Computed values

Bi₂In₅YO₁₄ [C2/m, No. 12] by SevenNet-0 (machine-learned potential) → Voigt–Reuss–Hill shear modulus 49.71 GPa, polycrystalline Young's modulus (Hill) 134.1 GPa, maximum zone-centre vibrational frequency of the computational cell 695.7 cm^-1, νH 0.349, longitudinal sound velocity vl (polycrystalline) 5.425 km/s, aggregate shear-wave velocity VS 2.614 km/s
Co₂Gd₂Si₃Ge₃ [C2, No. 5] by MACE-MPA-0 (machine-learned potential) → Voigt–Reuss–Hill shear modulus 62.88 GPa, polycrystalline Young's modulus (Hill) 161.6 GPa, maximum zone-centre vibrational frequency of the computational cell 383.1 cm^-1, excess enthalpy over a mechanical mixture of I4mm GdCoSi₃ and I4mm GdCoGe₃ 21.24 meV/atom, νH 0.285, longitudinal sound velocity vl (polycrystalline) 5.389 km/s
InAgMg₂S₄ [Cm, No. 8] by PET-OMAD-S (machine-learned potential) → Voigt–Reuss–Hill shear modulus 15.39 GPa, polycrystalline Young's modulus (Hill) 42.16 GPa, νH 0.369, longitudinal sound velocity vl (polycrystalline) 4.553 km/s, aggregate shear-wave velocity VS 2.071 km/s, ΘD (elastic) 244.0 K
Ca₂Si₃O₈ [C2/m, No. 12] by SevenNet-0 (machine-learned potential) → Voigt–Reuss–Hill shear modulus 58.91 GPa, polycrystalline Young's modulus (Hill) 154.5 GPa, νH 0.311, longitudinal sound velocity vl (polycrystalline) 7.855 km/s, aggregate shear-wave velocity VS 4.111 km/s, ΘD (elastic) 621.0 K